Computed values

## La₂GaN₃ [C2/c, #15], nitrogen antisite on the gallium site
HSE06 results
transition level above valence band (+3/+2): 0.25 eV
transition level below conduction band (+3/+2): 2.38 eV
transition level above valence band (0/-2): 1.40 eV
transition level below conduction band (0/-2): 1.23 eV

## SrZnAsF [P4/nmm, #129], cobalt substituting for zinc
r2SCAN with HSE06 band edges results
transition level above valence band (0/-1): 0.89 eV
transition level below conduction band (0/-1): 0.62 eV